DFT results

compound  symmetry  case  method  remark  result
monoclinic ordered Ga0.4Al0.6As  C2  V_Al (q = 0) (site 2 of 2), 40-atom host supercell  DFT (LDA)  doubtful: the moment doesn't fit the electron count, so bands are partly filled on this k-mesh  total magnetization of the cell 0.778 μB; highest spin magnetic moment among all atomic sites 0.125 μB
trigonal Ta2Mo2Se5Te3  P3m1  Ta_Mo (q = 0) (next to 6 Se), 36-atom host supercell  r²SCAN+rVV10  doubtful  total magnetization of the cell 4.825 μB
KIBr6  P-1  neutral H interstitial, 24-atom cell  DFT (LDA)  -  total magnetization of the cell 1 μB; highest spin magnetic moment among all atomic sites 0.470 μB
cubic CaSiO3 perovskite  Pm-3m  Pd_Ca, 12.5% Pd-doped  revTPSS  -  total magnetization of the cell 2 μB; highest spin magnetic moment among all atomic sites 1.286 μB
delafossite YCuO2  R-3m  Ba substituting for Y, 1 in 7  LDA+U  -  total magnetization of the cell 1 μB; highest spin magnetic moment among all atomic sites 0.128 μB
rhombohedral TiTa3O6  R-3  Ta_i (q = 0), 40-atom host supercell  DFT-r2SCAN  -  total magnetization of the cell 1 μB; highest spin magnetic moment among all atomic sites 0.489 μB
orthorhombic ordered Sc0.25Al0.75N  Amm2  V_Al (q = 0) (site 1 of 2), 64-atom host supercell  DFT-r2SCAN  -  total magnetization of the cell 3 μB; highest spin magnetic moment among all atomic sites 0.639 μB
GaN  -  Se_Ga, 1 out of 18  PBEsol+U+SOC  -  total magnetization of the cell 0.997 μB; highest spin magnetic moment among all atomic sites 0.291 μB; largest magnitude of the atomic orbital moment μL 0.013 μB
wolframite-type MgWO4  -  Sc_W, 1 out of 4  DFT-r2SCAN  -  total magnetization of the cell 3.001 μB; highest spin magnetic moment among all atomic sites 0.687 μB
triclinic LiHFeAsO5  P-1  Br_O (site 4 of 5), 1 out of 20  DFT-r2SCAN  not the ground state  total magnetization of the cell 19 μB; highest spin magnetic moment among all atomic sites 4.063 μB
trigonal Cd2HgSSe2  P3m1  Sb_Se (next to 1 Cd and 3 Hg), 1 out of 8  optB88-vdW  doubtful: the moment doesn't fit the electron count, so bands are partly filled on this k-mesh  total magnetization of the cell 0.667 μB; highest spin magnetic moment among all atomic sites 0.113 μB
tetragonal BaSrRu2O6  I-42m  Bi_Ru, 1 out of 6  DFT-HSE06  -  total magnetization of the cell 11 μB; highest spin magnetic moment among all atomic sites 1.757 μB
KPbP  P63mc  C substituting for P, 25% C  DFT-PBEsol  doubtful  total magnetization of the cell 0.225 μB; highest spin magnetic moment among all atomic sites 0.130 μB
rhombohedral CaSnN2  R-3m  V_Sn (q = 0), 28-atom host supercell  DFT-r2SCAN  -  total magnetization of the cell 4 μB; highest spin magnetic moment among all atomic sites 0.432 μB
TlMo2O2Cl7  P-1  Sc substituting for Mo (5-fold site), 1 in 8  TASK  -  total magnetization of the cell 5 μB; highest spin magnetic moment among all atomic sites 0.934 μB
trigonal Mg2CdHgSe4  P3m1  Li_Cd, 1 out of 4  DFT-HSE06  doubtful  total magnetization of the cell 0.000 μB; highest spin magnetic moment among all atomic sites 0.000 μB
A15 Cr3Rh  -  Hf_Rh, 12.5% Hf-doped  DFT-PBEsol  doubtful  total magnetization of the cell 1.863 μB; highest spin magnetic moment among all atomic sites 0.128 μB
H2MnPCO6  C2/m  As substituting for P, 1 in 4  TM  -  total magnetization of the cell 20 μB; highest spin magnetic moment among all atomic sites 4.541 μB
NaCl-type SnSe  -  Co_Sn, 12.5% Co-doped  PBEsol+U  doubtful: the moment doesn't fit the electron count, so bands are partly filled on this k-mesh  total magnetization of the cell 2.326 μB; highest spin magnetic moment among all atomic sites 1.973 μB
monoclinic Sr3Cd2P4  C2/m  C_P (8-fold site), 1 out of 16  DFT-r2SCAN  -  total magnetization of the cell 1 μB; highest spin magnetic moment among all atomic sites 0.284 μB
stannite Cu2CdGeSe4  I-42m  Fe substituting for Cu, 1 in 8  DFT-PBEsol  -  total magnetization of the cell 3.084 μB; highest spin magnetic moment among all atomic sites 2.771 μB
trigonal ZrTiSnS6  P3m1  Ta_Ti, 1 out of 4  DFT (LDA)  doubtful  total magnetization of the cell 0.260 μB; highest spin magnetic moment among all atomic sites 0.057 μB
cubic Mg2GeO4  Fd-3m  Pd_Ge, 1 out of 8  r²SCAN+D3(BJ)  -  total magnetization of the cell 4 μB; highest spin magnetic moment among all atomic sites 1.683 μB
rhombohedral Ba3FeO4  R-3c  Ar_i (q = 0), 32-atom host supercell  PBEsol+U  -  total magnetization of the cell 16 μB; highest spin magnetic moment among all atomic sites 3.571 μB
tetragonal Rb2NiF5  P4/mmm  V_Rb (q = 0), 32-atom host supercell  DFT-r2SCAN  -  total magnetization of the cell 3 μB; highest spin magnetic moment among all atomic sites 0.743 μB
monoclinic ScAuOSe  P21  Se_Au (q = 0) (6-fold site), 32-atom host supercell  DFT-PBEsol  doubtful: the cell, or its vacuum, may be too small for this result  total magnetization of the cell 0.333 μB; highest spin magnetic moment among all atomic sites 0.085 μB
layered perovskite Sr2RuO4  I4/mmm  Fe substituting for Ru, 1 in 5  r²SCAN+rVV10  -  total magnetization of the cell 4 μB; highest spin magnetic moment among all atomic sites 3.920 μB
trigonal MoSeTe  P-3m1  V_Se (q = 0) (site 2 of 2), 36-atom host supercell  TASK  doubtful  total magnetization of the cell 0.125 μB; highest spin magnetic moment among all atomic sites 0.032 μB
NaCa3RuO6  R-3c  Ir substituting for Ru, 1 in 4  vdW-DF2  not the ground state; doubtful: the moment doesn't fit the electron count, so bands are partly filled on this k-mesh  total magnetization of the cell 8.603 μB; highest spin magnetic moment among all atomic sites 1.893 μB
Ti2Pt2GaSb  I-42d  V substituting for Ti, 1 in 8  DFT-r2SCAN  -  total magnetization of the cell 1 μB; highest spin magnetic moment among all atomic sites 1.581 μB
rhombohedral Ba2NH  R3m  H_i (q = 0), 28-atom host supercell  DFT-HSE06  doubtful  total magnetization of the cell 0.250 μB; highest spin magnetic moment among all atomic sites 0.006 μB
trigonal KNaPH  P3m1  Ba_K, 1 out of 18  M08-SO  doubtful  total magnetization of the cell 1 μB